formula, case, method, mean electron effective mass [m_e]
BiInSnTe₄, "2D sheet, ε_biax = +1.5% in plane", DFT-LDA, 0.24